Computed values

Calculations on rocksalt MgO with the study of doping limits (r2SCAN, against HSE06's band edges) yield a p-type doping limit above the valence-band top of 0.11 eV and a n-type doping limit below the conduction-band bottom of 0.567 eV.
With r2SCANh, we obtain for Bi3ScSi6O18 (space group P3) a formation energy of -2.64 eV per atom.
Calculations on Ag2Ga2TeS3 (space group C2) with r²SCAN yield a net magnetic moment of 0.00 μB per atom.
Calculations on GeK₄Se₄ (space group P2₁) with HSE06 yield a calculated least direct gap of 2.83 eV and a calculated band gap with spin-orbit coupling of 2.78 eV. When GeK4Se4 (cubic) is measured, the band gap is 2.46 eV.
With r²SCAN, we obtain for AlC₂Cr₃(10-10) surface (space group P6₃/mmc) (remark: on (10−10), O next to Cr, H to Al and Cr) a barrier to splitting adsorbed H2O in r2SCAN of 0.70 eV, a barrier to splitting gaseous H2O in r2SCAN of 0.05 eV and a transition-state energy for splitting H2O in r2SCAN of 0.048 eV.
With HSE06, we obtain for O₅Sr₂W (space group Pnma) a formation energy of -2.74 eV per atom.
Calculations on CeIrSi2 (space group Cmcm) with r²SCAN yield a density of 8.68 g/cm³, an energy above competing phases of 8 meV/atom, a cohesive energy of 6.11 eV/atom and a states at Fermi level of 0.90 per eV per atom.
With an optimally tuned hybrid (PBE-based, with a spin-orbit correction), we obtain for AgGaSe₄Zn₂ (space group I-42m) a calculated excess of the least direct gap over the band gap, by the optimally tuned hybrid of 0.00 eV.
Calculations on interstitial Mg in CaMgTi2O6 (space group R3) with r2SCAN, against HSE06's band edges yield a defect's donor level, below the conduction-band bottom of 0.68 eV and a defect's deepest level, from the nearer band edge of 1.17 eV.
Calculations on InScY₂ (space group Cmcm) with r²SCAN yield a net magnetic moment of 0.46 μB per atom.
Calculations on β-Al₂O₅Ti (space group Cmcm) with HSE06 yield a net magnetic moment of 0.00 μB per atom.
With DD-r2SCANH with spin-orbit coupling, we obtain for Ba₂O₈Sn₃ (space group C2/m) a calculated band gap of 5.26 eV.